Task: estimate the rev-vdW-DF2 result for a layer of atomic H on the Co/Si-terminated CoSi(100) surface (10.3 H atoms/nm²) (remark: this method missed its lab check on pure metals; the clean slab may be magnetic; metastable, as a structure with two adatoms bonded lies lower).
Answer: mean adsorption energy per H atom (H taken from gaseous ½ H2, negative if exothermic) -0.26 eV

Q: What does r²SCAN+rVV10 on rescaled rev-vdW-DF2 geometries give for a layer of atomic H on the stepped Mo(321) surface (10.8 H atoms/nm²) (remark: the same calculation in rev-vdW-DF2 missed its lab check on pure metals)?
A: The mean adsorption energy per H atom (H taken from gaseous ½ H2, negative if exothermic) is -0.84 eV.

Q: What does rev-vdW-DF2 give for a layer of atomic H on the Ni/Si-terminated NiSi(111) surface (axes b < a < c, 10.4 H atoms/nm²) (remark: this method missed its lab check on pure metals; metastable, as a structure with two adatoms bonded lies lower)?
A: The mean adsorption energy per H atom (H taken from gaseous ½ H2, negative if exothermic) is -0.22 eV.

Q: What does BEEF-vdW on rescaled rev-vdW-DF2 geometries give for a layer of atomic H on the Al/Rh-terminated RhAl(110) surface (H coverage of 10.6 atoms/nm²) (remark: the same calculation in rev-vdW-DF2 missed its lab check on pure metals)?
A: The mean adsorption energy per H atom (H taken from gaseous ½ H2, negative if exothermic) is -0.12 eV.